According to MACE-MPA-0 (machine-learned potential), DyNi2Pb (space group No. 225) has a Hill-averaged shear modulus G_H of 20.67 GPa, an isotropic Young's modulus in the Voigt–Reuss–Hill (VRH) scheme of 57.74 GPa, an elastic stiffness coefficient c11 of 120.9 GPa, an elastic stiffness coefficient c12 of 79.10 GPa, an elastic stiffness coefficient c44 of 20.54 GPa and a ν_H of 0.397.
According to PET-MAD-S 1.6 (machine-learned potential), SnGe4Si7 (space group No. 156) has a Hill-averaged shear modulus G_H of 44.81 GPa, an isotropic Young's modulus in the Voigt–Reuss–Hill (VRH) scheme of 112.2 GPa, an elastic stiffness coefficient c11 of 140.3 GPa, an elastic stiffness coefficient c12 of 45.88 GPa, an elastic stiffness coefficient c13 of 37.69 GPa and an elastic stiffness coefficient c33 of 155.2 GPa.
According to MACE-MPA-0 (machine-learned potential), BaMgSi (space group No. 194) has a Hill-averaged shear modulus G_H of 19.98 GPa, an isotropic Young's modulus in the Voigt–Reuss–Hill (VRH) scheme of 50.70 GPa, an elastic stiffness coefficient c11 of 81.32 GPa, an elastic stiffness coefficient c12 of 36.04 GPa, an elastic stiffness coefficient c13 of 26.20 GPa and an elastic stiffness coefficient c33 of 32.89 GPa.
According to rVV10, C6H4BrNO (space group P21) has a Hill-averaged shear modulus G_H of 4.17 GPa, an isotropic Young's modulus in the Voigt–Reuss–Hill (VRH) scheme of 11.07 GPa and a ν_H of 0.328.